Ba3MoO6 (space group C2/m), -0.75% biaxial strain in the (001) plane by HISS+SOC => calculated direct band gap 4.484 eV, energy relative to the unstrained structure 0.686 meV per atom, direction-averaged in-plane stress σip (positive for tension) -0.889 GPa
Ag2InSnSb2 (space group R3m) by r2SCAN => DOS within ~0.2 eV of EF 0.383 states/eV per atom